formula  symmetry  theory  lowest optical phonon frequency at Γ (imaginary shown as negative) [cm⁻¹]
Sr2AlSbO6  I4/m, #87  DFT (PBEsol)  23.45